SevenNet-0 (machine-learned potential) gives orthorhombic In3Ga2P3Sb2 (Imm2, orthorhombic) an elastic Debye temperature of 211.3 K.
GGA-PBEsol gives orthorhombic MgTi4N5 (Immm, orthorhombic) an elastic Debye temperature of 979.4 K.
PET-OMat-S (machine-learned potential) gives orthorhombic Na2FeSnS4 (Fmm2, orthorhombic) an elastic Debye temperature of 197.3 K.
r²SCAN gives trigonal RbIrS2 (P-3m1, trigonal) an elastic Debye temperature of 302.5 K.